Simulation summary

vdW-DF-cx gives a V₅Cu(010) slab [Cmmm, #65] (12.0 Å thin film) a WF of 4.4 eV.

r²SCAN predicts that the (11-20) surface of CoAg3Al3 [R3m] (5.7 Å film) has a WF of 4.3 eV.

HSE06 predicts that a CoNiCu₂(112̄0) slab [P6̄m2, #187] (7.4 Å thin film) (remark: doubtful) has a WF of 4.2 eV.

MS0 gives a (0001) film of Ta5Mo2 (about 13 Å thick ({111} on the underlying cubic axes)) a WF of 3.6 eV.